DFT results

Task: estimate the PBEsol result for MgTe (R3m) (+0.5% biaxial strain in the (0001) plane) (remark: without LO-TO splitting).
Answer: highest phonon wavenumber at q = 0 (without LO–TO splitting) 267 cm^-1

Q: What does HSE06 give for Ga3AsN2 (P3m1)?
A: The density of states N(E) averaged over approximately E_F ± 0.2 eV is 0.085 states/eV per atom.

Task: estimate the PBEsol result for tetragonal LaZnSi3 (I-4m2).
Answer: mass per unit volume 5.204 g cm⁻³, nearest-neighbor distance averaged over all atoms 2.607 Å, lattice parameter along the a axis 4.505 Å, lattice parameter c 9.073 Å and Si-site bond distance averaged over the first neighbor shell 2.478 Å

Q: What does HSE06 give for monoclinic InGa3AsN3 (Pm)?
A: The mixing energy relative to InGa3As4 and InGa3N4 in the Pm structure is 179.5 meV/atom.